orthorhombic FrAg₄Br₅ in Immm, on the lattice of FrK4Br5 / PET-MAD-S 1.6 (machine-learned potential) (remark: without LO-TO splitting) / highest optical phonon frequency at Γ: 180 1/cm
orthorhombic GeCu₂O₄ in Fddd, +2% biaxial strain in the (110) plane / PBEsol (remark: doubtful: it relaxed to a cell whose proportions differ from the given one's by over 8%) / cell volume per atom: 11.2 Å³/atom
monoclinic MgSbSe₂I in C2/m / PBEsol / polycrystalline shear wave velocity: 1.984 km/s / Debye temperature (elastic): 218.8 K
tetragonal Al₄NP₂As in P4̄m2 / r2SCAN / CBM effective mass: 0.24 m_e
tetragonal Mo₄WRu₃ in I4/mmm / r2SCAN / D(E) averaged from about 0.2 eV below to about 0.2 eV above EF: 1.323 states/eV per atom
cubic CsRbV₂N₄ in F4̄3m / PBEsol / CBM effective mass: 0.21 m_e
trigonal ordered In₀.₂₅Al₀.₇₅Sb in P3m1 / PBEsol / lowest zone-center optical phonon frequency (negative if imaginary): 31.29 1/cm
tetragonal Nb₂RuNiSn₂ in I4̄2d / PBEsol / heat of formation: -0.31 eV atom⁻¹